Simulation summary

When substitutional molybdenum (Mo_Ag) in cubic Ag (space group No. 225) is calculated with r2SCAN + defect scattering theory (remark: the functionals differ widely), the residual resistivity per atomic percent in the dilute limit is 6.04 μΩ cm per at.%.

We ran DFT (r2SCAN) on an O atom (bonded to 1 In, 1 Ga and 1 Zn; to 1 In, 1 Ga and 2 Zn without the defect; 3.05 Å from the defect) at an O vacancy (charge +2; the missing O was bonded to 1 In and 2 Zn; nearest metals Zn at 1.9 Å, Zn at 2.3 Å, In at 2.4 Å, Zn at 3.3 Å and In at 3.3 Å) in amorphous InGaZnO4 (cooled at 270 K/ps) (remark: such values missed their lab check; a learned potential made the glass) and found that its ¹⁷O quadrupole coupling C_Q (eQV_zz/h) is -5.16 MHz and its asymmetry parameter η of the electric field gradient tensor is 0.76.

When a 6-atom Pt cluster on hydroxylated α-Al2O3(0001), with 15.3 bridging OH per nm² (lowest form found, unreacted with the surface) is calculated with DFT (PBEsol) (remark: the same calculation in r2SCAN+rVV10 missed its lab check), the energy gain per atom on clustering of isolated adatoms (positive if clustering is favorable) is 2.01 eV, the adatom detachment energy (one atom, final state an isolated adatom) is 2.95 eV, the excess energy per atom relative to the bulk metal is 2.20 eV, the fragmentation energy into adsorbed clusters of 4 and 2 atoms is 3.88 eV and the fragmentation energy into adsorbed clusters of 3 and 3 atoms is 3.88 eV.

We ran r2SCAN+rVV10 on Mg-Si co-doped wurtzite Al0.67Sc0.33N with 8.33% Mg and 8.33% Si on the cation sites (stress-free, one quasi-random Al24Sc16Si4Mg4N48 cell, single domain) (remark: not checked against measurements) and found that its piezoelectric stress constant e33 is 2.62 C/m², its piezoelectric stress constant e31 is -0.72 C/m², its piezoelectric stress constant e15 is -0.25 C/m² and its piezoelectric modulus e31,f of a laterally clamped film is -2.52 C/m².

We ran ωB97M-V/SMD//B3LYP-D4 on the aqueous cleavage of the Si-Ge bond of Si(OSiH3)2(GeH3)-GeH3 (a cluster model of SiGe under its native oxide) by water (3 further explicit waters, in pure water, direct path with no adduct) (remark: this method missed its lab check) and found that its reactant complex (RC) electronic energy relative to infinitely separated reactants is -28.1 kJ mol⁻¹, its electronic energy of the first transition state relative to the separated reactants (Si-O forms, Si-Ge breaks and H transfer) is 30.5 kJ/mol, its electronic energy ΔE of the intermediate (scissile bond broken, incoming group attached to the center) with respect to the free reactants is -0.5 kJ mol⁻¹, its second-step (H transfer) transition-state electronic energy relative to the reactants at infinite separation is 3.1 kJ mol⁻¹ and its electronic energy of the post-reaction complex with respect to the separated reactants is -126.2 kJ mol⁻¹.

When the polar o-phase of ZrO2 (Pca2_1) with Si substituting 3.12% of the cations and 3.12% of the O sites left vacant without charge compensation (stress-free, one quasi-random Zr31SiO62 cell) is calculated with hybrid DFT (HSE06) (remark: not checked against measurements), the cell parameter a is 5.266 Å, the unit-cell dimension along the b axis is 5.040 Å and the lattice parameter c is 5.047 Å.

We ran r2SCAN-D4//ωB97X-D3(BJ) on the gas-phase dissociation ZnCl(dmae) → ZnCl + dmae (dmae: 2-dimethylaminoethoxo) (remark: not checked against measurements) and found that its bond dissociation energy at 0 K is 3.89 eV.

We ran r2SCAN on r2SCAN+rVV10 geometries on a C atom (bonded to 4 H) of gaseous methane (CH4) (isolated molecule) and found that its Bader atomic charge q(C) in the electronic ground state is -0.06 e and its final-state Bader charge of C, including the core-hole charge is -1.16 e.

When an F atom (bonded to C; one of 3 alike) of intact adsorbed hexafluorobutadiene on bare Mo(110) surface (coverage 0.89 per nm²) is calculated with r2SCAN+rVV10 (remark: at best metastable, as a reacted form is lower), the internuclear distance of the fluorine-carbon bond is 1.36 Å and the height above the topmost non-hydrogen atom of the adsorbate-free surface is 2.9 Å.

When the gas-phase reaction Ru(cyclo[CHCHCHCHN])(EtCp) + SiH(NH2)3 → RuH(cyclo[CHCHCHCHN]) + Si(NH2)3(cyclo[C(CH2CH3)CHCHCHCH]) (second reactant: a molecular model of a hydride on nitride; surface modeled: silicon nitride) is calculated with ωB97M-V//ωB97X-D3(BJ) (remark: not checked against measurements), the ΔrH(298 K) is 345.4 kJ mol⁻¹, the Gibbs free energy of reaction at 100 °C and 1 bar is 335.9 kJ mol⁻¹, the Gibbs free energy of reaction at 200 °C and 1 bar is 333.3 kJ mol⁻¹, the Gibbs free energy of reaction at 300 °C and 1 bar is 330.6 kJ mol⁻¹ and the Gibbs free energy of reaction at 400 °C and 1 bar is 327.8 kJ mol⁻¹.

When a rhodium interstitial (Rh_i) in β-Si3N4 (net spin 2 μB at charge +1 and 1 μB at charge 0) is calculated with DFT (r2SCAN), the generalized coordinate change ΔQ, charge states +1/0 is 3.94 amu^½ Å and the max. atomic displacement, +1/0 is 0.36 Å.

When a surface O atom (bonded to 2 Hf, and to C of the adsorbate; 0.9 Å below the adsorbate-free surface's top heavy atom) beside intact adsorbed MeCHO on hydroxylated monoclinic HfO2(-111), with 2.3 terminal OH and 2.3 bridging OH per nm² (coverage 0.76 per nm²) is calculated with PBEsol ΔSCF on r2SCAN+rVV10 geometries (remark: its lab check passed, but had no case like this; a bond of the surface opens), the oxygen 1s ionisation energy referred to the adsorbate-free surface's vacuum level after calibration against a single measured line is 536.47 eV and the ΔEB(O 1s) relative to the substrate line is 1.13 eV.

When the reaction Mo(CO)6 → Mo(CO)5* + CO on amorphous TiO2 with 4.1 OH per nm² (1.46 nm² cell, gas at 10 Pa) is calculated with transition-state theory on HSE06-D3(BJ)//r2SCAN+rVV10 (remark: r2SCAN+rVV10 missed its lab check on sticking probabilities; one patch of a glass that a learned potential made), the Arrhenius Ea of the reaction from the adsorbed state at 250 °C is 1.37 eV, the log10 of the surface reaction rate constant relative to the adsorbed state, k in s⁻¹, T = 250 °C is -0.5, the log10 of the backward rate constant (s⁻¹) at 250 °C is 6.3 and the base-10 logarithm of the reactive sticking coefficient, 250 °C is -9.5.

We ran PBE0-D3(BJ)//ωB97X-D3(BJ) on gaseous SiH3(NiPr2) (name: (diisopropylamino)silane (DIPAS)) (remark: not checked against measurements) and found that its ionisation energy (vertical) is 7.85 eV and its adiabatic IE is 7.50 eV.

We ran RPBE on r2SCAN+rVV10 geometries on a capacitor at V = 0 (film: wurtzite Zn0.67Mg0.33O (0001), both electrodes: TaN (111) with N termination) (8 cation planes thick, ordered alloy with zigzag chains of the rarer cation, rock-salt TaN strained to fit the film, abrupt single-domain model) (remark: not checked against measurements; an electrode reconstructed; sensitive to the k-mesh; carriers spilled into the film in r2SCAN+rVV10, so barriers and fields reflect a pinned band edge, not the interface) and found that its out-of-plane E-field in the film (negative if depolarizing) is 2.9 MV/cm.

When gaseous TaCl2I⁻ (quartet, anion of: dichloroiodotantalum) is calculated with PBE0-D3(BJ)//ωB97X-D3(BJ), the ΔE_elec (doublet − quartet) is 0.40 eV.

When nitrogen-deficient layered hexagonal Al0.75Sc0.25N (no buckling allowed) with Zn at a cation fraction of 12.5% compensated by vacancies at 4.17% of the nitrogen positions (stress-free, one quasi-random Al30Sc12Zn6N46 cell) is calculated with DFT-LDA (remark: not checked against measurements), the cell parameter a is 3.397 Å and the lattice parameter c is 4.239 Å.

When B3-type GaN with cation-site occupancies of 4.17% Ca and 4.17% Hf (stress-free, one quasi-random Ga44Ca2Hf2N48 cell) is calculated with HSE06 on r2SCAN+rVV10 geometries (remark: not checked against measurements), the relative energy with respect to the wurtzite phase is 39.6 meV per formula unit.

When a C atom (bonded to 3 H and C; one of 2 alike) of intact adsorbed acetone on bare CoSi2(111), ending in a Si-Co-Si trilayer (coverage 0.91 per nm²) is calculated with RPBE ΔSCF on r2SCAN+rVV10 geometries (remark: not checked against measurements; a bond of the surface opens), the core-level C 1s binding-energy shift (relative to C bonded to 3 H and C in gaseous acetone, after adding the adsorbate-free surface's work function) is -1.77 eV.

When a Ga atom (bonded to 5 O; 3.49 Å from the defect) at an O vacancy holding one H (charge -1; as H on metal; the missing O was bonded to 2 In and 1 Zn; nearest metals In at 1.6 Å, In at 2.1 Å, In at 2.2 Å, Zn at 2.6 Å and Zn at 3.1 Å) in amorphous In-Ga-Zn oxide (In:Ga:Zn = 3:1:1) is calculated with HSE06 on r2SCAN geometries (remark: such values missed their lab check; a learned potential made the glass; it may ionize in a larger cell; metals trap two of the electrons, and in HSE06 such forms are almost never as stable as charge +1; the sign means little, as η is near 1), the NQCC C_Q for Ga-71 is 23.2 MHz.

We ran RPBE//r2SCAN+rVV10 on the reaction Cu(dmae)2* → Cu vacancy + Cu(dmae)2(g) (dmae = 2-dimethylaminoethoxide) at a top Cu atom (originally bonded to 4 Cl) on (001) facet of CuCl2 (1.67 nm² cell) (remark: not checked against measurements; a ligand is more a radical than an anion; a lower magnetic state may exist; a state may be metastable; its electronic state is in doubt) and found that its E_des(etch product) is 0.29 eV.

We ran hybrid DFT (HSE06) on silicon-site sulfur (S_Si) in β-MoSi2 (space group No. 180) (remark: this charge state isn't settled) and found that its closest sulfur–silicon distance, charge state -4 is 2.15 Å and its off-center displacement of S (charge state -4) is 0.71 Å.

We ran r2SCAN ΔSCF on an O atom (of a hydroxyl; neighbours Zn at 1.95 Å (which has 4 O), In at 2.21 Å (6 O), In at 2.21 Å (5 O); H at 1.060 Å; 1.06 Å from the defect) at interstitial H (charge -1; as a hydroxyl; nearest metals Zn at 2.2 Å, In at 2.4 Å, Zn at 2.5 Å, In at 2.6 Å and Zn at 2.6 Å) in amorphous InZnO_x (In/Zn = 1/3) (remark: a learned potential made the glass; it may ionize in a larger cell; metals trap two of the electrons, and in HSE06 such forms are almost never as stable as charge +1; includes a lasting rearrangement of the glass; without the cell's charged background, about 0.2 eV higher per unit of positive charge) and found that its O 1s BE shift vs. mean O BE of the defect-free film is 0.55 eV.

When gaseous Mn(OAc)2 (name: bis(acetato)manganese) is calculated with ωB97M-V//ωB97X-D3(BJ) (remark: not checked against measurements), the ionisation energy (vertical) is 9.73 eV and the adiabatic IE is 8.12 eV.